Calculated properties

Within DFT-HSE06, N-decorated O vacancy near the interface of amorphous SiO2 on amorphous InGaZnO4 (3.1 Å from interface 2 on the amorphous InGaZnO4 side) (remark: one site in one model; a metastable level; this method missed its lab check) is found to have a (+2/+1) charge transition level above the a-InGaZnO4 VBM of 1.38 eV.